First-principles data

[r2SCAN+rVV10] arsenious sulfide (space group P63cm), (10-10) surface: surface energy σ = 0.34 J/m^2
[r2SCAN] Al3InN4 (space group Pmn21), (110) surface: surface energy σ = 2.14 J/m^2
[r2SCAN] Al2C2Sr (space group Fddd), (010) surface (remark: may be polar): surface energy σ = 1.44 J/m^2
[r2SCAN+rVV10] In5NaSe10Tl4 (space group I4/m), (101) surface: surface energy σ = 0.41 J/m^2
[r2SCAN+rVV10] B3Cl3S3 (space group P63/m), (11-22) surface: surface energy σ = 0.09 J/m^2
[r2SCAN] InO5TiY (space group Pnma), (103) surface: surface energy σ = 1.02 J/m^2
[r2SCAN+rVV10] SiB4CP4 (space group Cm), (001) surface (remark: may be polar): surface energy σ = 2.63 J/m^2
[r2SCAN] As2Rb3Sc (space group Ibam), (110) surface: surface energy σ = 0.29 J/m^2
[r2SCAN] BPt4Sm (space group P6/mmm), (10-12) surface: surface energy σ = 1.63 J/m^2
[r2SCAN] Ca2N2Sr (space group C2/m), (201) surface (remark: may be polar): surface energy σ = 0.78 J/m^2
[r2SCAN+rVV10] LiNdSe2 (space group R-3m), (10-14) surface: surface energy σ = 0.54 J/m^2
[r2SCAN] BeGaN3Si (space group Cc), (100) surface (remark: may be polar): surface energy σ = 2.41 J/m^2
[r2SCAN] In2Ni3Sr (space group P6/mmm), (30-31) surface, treated as non-magnetic: surface energy σ = 1.07 J/m^2
[r2SCAN] L12 PtAu3 (space group Pm-3m), (111) surface: surface energy σ = 1.07 J/m^2
[r2SCAN] AlLu2Ru (space group Fm-3m), (311) surface: surface energy σ = 1.47 J/m^2
[r2SCAN] AlGeO5Sc (space group Pbam), (121) surface: surface energy σ = 1.31 J/m^2
[r2SCAN+rVV10] barium hexathiodiphosphate(IV) (space group P21/c), (101) surface: surface energy σ = 0.40 J/m^2
[r2SCAN] Sr4Ga2HfWO12 (space group P4/m), (112) surface: surface energy σ = 1.51 J/m^2
[r2SCAN+rVV10] Tl2NbSe2 (space group R3m), (0001) surface: surface energy σ = 0.29 J/m^2
[r2SCAN] O3Sr (space group Aea2), (001) surface (remark: may be polar): surface energy σ = 0.98 J/m^2
[r2SCAN] Ta4NbWRe4 (space group I4/mmm), (105) surface: surface energy σ = 3.68 J/m^2
[r2SCAN+rVV10] Ag2BePbS4 (space group I-4), (100) surface: surface energy σ = 0.62 J/m^2
[r2SCAN+rVV10] IrOsSbTeSeS (space group P21), (010) surface: surface energy σ = 1.39 J/m^2
[r2SCAN] nickel digermanide (space group P4/mbm), (111) surface, treated as non-magnetic: surface energy σ = 0.82 J/m^2
[r2SCAN+rVV10] Sm2(O2)(SeO3)2·2H2O (space group P21/c), (10-1) surface: surface energy σ = 0.54 J/m^2
[r2SCAN] HgZn2Si3As6 (space group Pna21), (010) surface: surface energy σ = 0.56 J/m^2
[r2SCAN] CaNb3O6 (space group P6322), (10-13) surface: surface energy σ = 1.32 J/m^2
[r2SCAN] Sr8Hf3Ge5O24 (space group Pm-3m), (310) surface: surface energy σ = 1.56 J/m^2
[r2SCAN+rVV10] AlAs2Ca3NaSe2 (space group C2/c), (10-2) surface: surface energy σ = 0.73 J/m^2
[r2SCAN] CaO28Si8TcY6 (space group P1), (011) surface: surface energy σ = 1.21 J/m^2
[r2SCAN+rVV10] Al3ScTe6 (space group P-31c), (21-31) surface: surface energy σ = 0.37 J/m^2
[r2SCAN+rVV10] pašavaite (Pb2Pd3Te2), (001) surface: surface energy σ = 0.32 J/m^2